1. cesium aluminum tungstate (CsAlW2O8) (Cmcm): DFT-r2SCAN bulk modulus 83 GPa
2. Cu1 Pd3 Rh1 Sc5 (P4/nmm): DFT-r2SCAN bulk modulus 116 GPa
3. N9 Y2 Zr6 (P-31m): DFT-r2SCAN bulk modulus 207 GPa
4. Hf1 Mg1 S6 Y2 (P21/c): DFT-r2SCAN bulk modulus 78 GPa